compound; space group; system; theory; mean outward displacement of first-shell atoms from the defect site [Å]; largest host-atom relaxation distance [Å]
monoclinic ordered Ge0.7Si0.3; Cm, #8; neutral silicon monovacancy (site 3 of 3), 30-atom cell; DFT-PBEsol; -0.364; 0.666
orthorhombic InSc4Y3N8; Pmmm, #47; neutral nitrogen monovacancy (next to 4 Sc and 2 Y), 32-atom cell; DFT-PBEsol; 0.085; 0.119
trigonal Si2CGe; P3m1, #156; neutral germanium antisite on the silicon site (4-fold site), 36-atom cell; DFT-r2SCAN; 0.051; 0.061
trigonal MoHfCN; P3m1, #156; neutral molybdenum monovacancy, 36-atom cell; DFT (LDA); 0.187; 0.671
trigonal Ga3P2As; P3m1, #156; neutral gallium monovacancy (next to 4 P), 24-atom cell; DFT-r2SCAN; -0.026; 0.131
triclinic Ge2SnSiO8; P1, #1; neutral oxygen monovacancy (site 2 of 8), 36-atom cell; DFT-PBEsol; -0.254; 0.686
monoclinic ordered Ge0.25Si0.75; Cm, #8; neutral silicon monovacancy (site 1 of 9), 36-atom cell; DFT-PBE; -0.135; 0.427
triclinic BiSbTe3; P1, #1; neutral bismuth antisite on the antimony site (site 3 of 3), 30-atom cell; PBE+D3(BJ); 0.053; 0.076
orthorhombic ordered Mg0.5Zn0.5F2; Cmmm, #65; neutral zinc antisite on the magnesium site, 24-atom cell; DFT (LDA); 0.035; 0.058
trigonal tellurium; -; neutral vacancy, 27-atom cell; PBE+D3(BJ); -0.210; 0.222
monoclinic ZrHfSe2Te2; P2/m, #10; neutral zirconium antisite on the hafnium site, 24-atom cell; PBE+D3(BJ); 0.020; 0.022
hexagonal zirconium mononitride; P63/mmc, #194; neutral zirconium monovacancy, 36-atom cell; DFT-PBE; 0.109; 0.112
TiCoNiSi6; P3m1; neutral Co-on-Si antisite (next to 3 Co, 6 Si and 1 Ti), 36-atom cell; DFT-PBEsol; -0.025; 0.074
tetragonal Ga2AsBi; P-4m2, #115; neutral arsenic monovacancy, 32-atom cell; DFT-PBE; -0.620; 0.702
trigonal Ir2RuSi6; P-3m1, #164; neutral ruthenium antisite on the silicon site (next to 4 Ir), 36-atom cell; DFT-r2SCAN; 0.035; 0.087
orthorhombic ordered Ge0.75Si0.25; Imm2, #44; neutral silicon antisite on the germanium site (next to 2 Ge and 2 Si), 32-atom cell; DFT-PBEsol; -0.035; 0.043
PtSeTe; P-3m1; neutral Se-on-Te antisite, 24-atom cell; DFT-PBE; -0.030; 0.095
cubic NiCo3Si8; Pm-3m, #221; neutral silicon monovacancy, 24-atom cell; DFT-r2SCAN; -0.008; 0.028
monoclinic lead zirconate titanate 50/50; Cm, #8; neutral oxygen monovacancy (next to 2 Zr), 30-atom cell; DFT-PBEsol; 0.101; 0.360
cubic NiMoTi2; Fm-3m, #225; neutral nickel monovacancy, 32-atom cell; DFT-PBEsol; -0.031; 0.031
monoclinic Al3As2Sb; Cm, #8; neutral antimony antisite on the aluminum site (next to 3 As and 1 Sb), 30-atom cell; DFT-PBE; 0.271; 0.370
trigonal Ga2In2Se3Te; P3m1, #156; neutral tellurium monovacancy, 32-atom cell; PBE+D3(BJ); -0.353; 0.372
trigonal ordered Cd0.5Hg0.5S; P3m1, #156; neutral mercury monovacancy (site 2 of 3), 36-atom cell; DFT-PBEsol; -0.147; 0.194
trigonal VTi3Si2C2; P3m1, #156; neutral titanium monovacancy (site 2 of 3), 32-atom cell; DFT-r2SCAN; 0.068; 0.124